Computed values

HfTaSe4 (C2/m) by PBE+D3(BJ) → frequency of the lowest Γ-point optical mode (negative values denote imaginary frequencies) 71.69 cm-1